Calculated properties

amorphous In-Ga mixed oxide with a molar In-to-Ga ratio of 1:5, O atom (neighbours Ga at 1.85 Å (which has 4 O), Ga at 1.86 Å (4 O), In at 2.18 Å (6 O)), defect-free, quenched sample 6, 1 eV broadening, energy scale calibrated to ZnO's measured peak | r2SCAN with a full core hole (remark: not checked against measurements; a learned potential made the glass) | O K-edge σ_abs at peak 1 of 3: 1.14 Mb | O K-edge absorption cross section at the 2nd of 3 peaks: 0.99 Mb | O K-edge XANES peak cross-section (peak 3 of 3): 0.36 Mb
ordered ZnSe0.25S0.75 in P-43m, Zn-site Ti, an ordered alloy | r²SCAN | Bader charge of the Ti atom in charge state +2: 1.83 e | Bader charge of the Ti atom in charge state +1: 1.68 e | Bader charge of the Ti atom in charge state 0: 1.40 e
amorphous In-Ga mixed oxide with a molar In-to-Ga ratio of 1:2, Ga atom (bonded to 4 O; to 5 O without the defect; 2.35 Å from the defect) at interstitial H (charge -1; as a hydroxyl; nearest metals Ga at 2.4 Å, Ga at 2.4 Å, Ga at 2.5 Å, Ga at 2.7 Å and In at 2.9 Å) | r²SCAN (remark: such values missed their lab check; a learned potential made the glass; metals trap two of the electrons, and in HSE06 such forms are almost never as stable as charge +1; includes a lasting rearrangement of the glass) | ⁷¹Ga C_Q: -22.5 MHz | quadrupolar asymmetry: 0.89
intermetallic CuAl2 in I4/mcm, Al-site vanadium, rich limits set by the pure elements or spontaneous vacancies, ignoring other compounds | PBEsol on r2SCAN geometries (remark: not checked against measurements) | solution energy of V under Cu-rich conditions, relative to bulk V: 0.54 eV | solution energy of V under Al-rich conditions, relative to bulk V: 0.80 eV
hydroxylated (0001) surface of hexagonal La2O3 with 10.0 OH groups per square nanometer, band of the bend of OH bonded to three La (mixed with the bend of OH bonded to Hf and two La; the 2nd highest in wavenumber of 4 such; 2 modes per cell) at the reacting site before the step O-H* + O-HfCl3* → (O)2HfCl2* + HCl (earlier: HfCl4 binds at O-H and loses Cl as HCl), 1.2 nm² cell | rev-vdW-DF2 (remark: not checked against measurements; one of several forms of this termination) | infrared intensity per cell for polarization perpendicular to the surface: 21 km/mol
near-interface O dangling-bond defect backed by a single Si, for SiO2 on Si(111), 4.2 Å into the amorphous SiO2 from interface 1 | HISS (remark: one site in one model; the defect moves or rebonds away from this site; its rebonding leaves an atom further out short of a bond; the same calculation in HSE06 missed its lab check) | ε(+1/0) − E_VBM, Si: 0.32 eV
reaction HfCp(NH)Cl3* → HfCp(NH)Cl2* + Cl* on Hf/N-terminated HfN(100) | rev-vdW-DF2 (remark: this method puts whole depositions too far uphill) | energy change of the surface reaction, each species adsorbed on its own: 0.04 eV
amorphous Ga-Zn mixed oxide with a molar Ga-to-Zn ratio of 1:1, Zn atom (bonded to 4 O; 3.82 Å from the defect) at an O vacancy with one H 4.0 Å away (charge -1; as H on metal; the missing O was bonded to 2 Ga and 2 Zn; the metals nearest to the vacant site are Ga at 1.3 Å, Zn at 1.8 Å, Zn at 2.1 Å, Zn at 3.2 Å and Zn at 3.4 Å) | HSE06 on r2SCAN geometries (remark: such values missed their lab check; a learned potential made the glass; metals trap two of the electrons; the sign means little, as η is near 1) | C_Q(⁶⁷Zn): 11.2 MHz
hafnium- and carbon-doped cubic rocksalt Al0.67Sc0.33N (8.33% of cation sites and 8.33% of anion sites, respectively), stress-free, one quasi-random Al28Sc16Hf4C4N44 cell | r2SCAN+rVV10 | cell volume normalized per cation site: 19.61 Å3
aluminum nitride (AlN) in F-43m, arsenic replacing aluminum at the intrinsic stacking fault on the (111) plane, charge 0, relative to its site in the bulk | r2SCAN (VASP) (remark: not checked against measurements; a lower structure may be missing) | segregation energy in a hexagonally stacked layer 0.3 Å from the fault centre towards the cation face: 0.124 eV | segregation energy E_seg (negative if favourable) in locally hexagonal stacking, 2.2 Å from the fault centre on the anion-face side: 0.051 eV | E_seg (cubic stacking, 2.8 Å from the fault midplane toward the cation face): 0.111 eV | relative defect energy ΔE at a cubic (k) site 4.7 Å from the fault mid-plane towards the anion-polar face: -0.159 eV | relative defect energy ΔE at a cubic (k) site 12.3 Å from the fault mid-plane towards the anion-polar face: -0.001 eV
dissociation of adsorbed RhCl(CO)2 to adsorbed RhCl(CO) and CO on the Rh(111) surface with C2H5 preadsorbed at a coverage of 5.0 nm⁻², 1.01 nm² cell | harmonic transition-state theory on RPBE//rev-vdW-DF2 (remark: the layer rearranges into a higher form than its reference, and a lower one may exist; the saddle has no imaginary mode on a rigid slab; may be too fast, as any rise to the separated fragments isn't counted) | log10 of the forward rate constant in s⁻¹ at 200 °C: 11.6 | log10 of the forward rate constant in s⁻¹ at 300 °C: 11.7 | log10 of the forward rate constant in s⁻¹ at 400 °C: 11.8
amorphous Ga2O3, O atom (neighbours Ga at 1.89 Å (which has 5 O), Ga at 1.90 Å (4 O), Ga at 1.99 Å (5 O), Ga at 2.10 Å (4 O); 3.97 Å from the defect) at an O vacancy holding one H (charge -1; as H on metal; the missing O was bonded to 3 Ga; nearest metals Ga at 1.6 Å, Ga at 1.9 Å, Ga at 2.1 Å, Ga at 3.2 Å and Ga at 3.4 Å) | LAK on r2SCAN geometries (remark: such values missed their lab check; a learned potential made the glass; metals trap two of the electrons) | oxygen-17 quadrupolar coupling C_Q: 2.76 MHz | quadrupolar asymmetry: 0.41
regular C-O bond near the interface of SiO2 on 4H-SiC(1-100), 0.4 Å into the amorphous SiO2 from interface 1, total charge 0, reaction: C-O + HF → C-F + H-O | HISS (remark: one path at one site in one model; may include a change elsewhere in the stack; not checked against measurements) | initial-state energy on the reaction path, measured from the bare neutral site and isolated HF: -0.03 eV | relative energy of the transition state (zero: separated neutral site and HF gas molecule): 2.18 eV | EFS relative to neutral site + HF(g): 1.16 eV
wurtzite GaN in P63mc, Nb on Ga's site, charge 0, spin 1, about C3v symmetry, nucleus: Nb with 4 N at 2.06 to 2.16 Å, part of the defect and with the most spin | r2SCAN on HSE06 geometries (remark: not checked against measurements) | ⁹³Nb quadrupole coupling constant e²Qq/h: -15.5 MHz
a Ge dangling bond (backed by three Ge) with P in place of the Ge near the interface of HfO2 on Ge(001), 0.6 Å into the Ge from interface 2, the lower (001) face of Ge against HfO2 | r²SCAN (remark: one site in one model; shallow levels aren't counted; includes a wider rearrangement of the stack) | defect charge stable across the Ge bandgap: 0.00 e
HfO2 on GaN(0001), Hf atom (bonded to 4 O at 2.04 to 2.15 Å and 2 N at 2.37 to 2.41 Å; 3.1 Å from the defect's centre; 0.9 Å into the amorphous HfO2 from the interface at the N face (000-1) of GaN) at an N dangling bond (backed by three Ga) (charge 0; spin moment 1 μB; 1.2 Å into the GaN from the interface at the N face (000-1) of GaN) in a stack | PBEsol ΔSCF on HSE06 geometries (remark: atoms' shifts narrowly missed their lab check; one small model of the interface; the mean of any spin-split line; the frozen core made Hf's shifts 21% too large in test molecules) | Hf 4f XPS peak shift toward higher binding energy from the average position inside the amorphous HfO2 before the defect is introduced: 0.08 eV
intermetallic RuTi in Pm-3m, Ti-site Fe | r²SCAN | Bader charge on Fe: 0.48 e | magnetic moment on the Fe atom: 3.40 μ_B | defect relaxation volume: -2.3 Å3 | d_min(Fe-Ru): 2.67 Å | d_min(Fe-Ti): 3.02 Å
zinc-blende CdTe in F-43m, In on Cd's site, with the pure elements as reservoirs | HSE06 (remark: not checked against measurements) | formation energy (EF = Eg/2): 0.19 eV | preferred defect charge q with the electron chemical potential at mid-gap: 1 e | ΔEf(q = +1) with the Fermi energy at the VBM: -0.59 eV
pre-reactive complex for gas-phase oxygen atom transfer, NiCl2 + N2O -> NiOCl2 + N2, triplet | r2SCAN-D4//ωB97X-D3(BJ) (remark: not checked against measurements) | enthalpy at 298 K with respect to the infinitely separated reactants: -21.5 kJ/mol
amorphous 1:3:6 indium-gallium-zinc oxide, O atom (bonded to 1 In, 1 Ga and 2 Zn; 2.63 Å from the defect) at interstitial H (charge +1; as a hydroxyl; nearest metals Zn at 2.3 Å, Zn at 2.4 Å, Zn at 2.5 Å, Ga at 2.8 Å and Zn at 2.8 Å) | HSE06 on r2SCAN geometries (remark: such values missed their lab check; a learned potential made the glass) | oxygen-17 quadrupolar coupling C_Q: 5.12 MHz
wet-etch step in which aqueous F⁻ breaks the Ge-O bond of Ge(OH)3-OSiH3 (cluster model for SiGe oxide), no further explicit waters, etchant at 1 mol/L, associative path | LC-ωPBE-D3(BJ)/SMD//B3LYP-D4 (remark: this method missed its lab check; the change with temperature is unreliable; with so few waters the barrier may be far off) | log10 of the Eyring rate constant per bond (s⁻¹) at 80 °C and 1 M etchant: 2.2
4% biaxially tensile-strained free-standing ML 2H-MoS2 containing one P_S defect | HSE06 (remark: such values missed their lab check) | transition level ε(+1/0) measured from the VBM: -0.28 eV | donor ionization energy (+1/0): 1.57 eV | absolute (+1/0) transition level (vacuum level = 0): -6.44 eV | acceptor ionization energy (0/−1): 0.60 eV | transition level ε(0/−1) measured down from the CBM: 0.69 eV | absolute (0/-1) transition level (vacuum level = 0): -5.56 eV
interstitial hydrogen near the interface between HfSiO4 and Si(001), 0.2 Å into the amorphous HfSiO4 from interface 2, the lower (001) face of Si against HfSiO4, bonded to 2 Si at charge +1, bonded to 1 Si at charge -1 | r²SCAN (remark: one site in one model; shallow levels aren't counted) | preferred charge state for a Fermi level at the Si valence-band edge: 1 e | q at EF = E_CBM of Si: -1 e
the aqueous cleavage of the Ge-O bond of Ge(GeH3)(OH)2-OGeH3 (a cluster model of germanium's native oxide) by HCl, 3 further explicit waters, etchant at 1 mol/L, its parts already together, associative path | r2SCAN-D4/SMD//B3LYP-D4 (remark: this method missed its lab check) | Δ‡G at 25 °C (greatest increase from the reactants or any preceding local minimum): 24.5 kJ/mol | per-bond log10 TST rate (rate in s⁻¹) for 1 M preassociated etchant at T = 25 °C: 8.5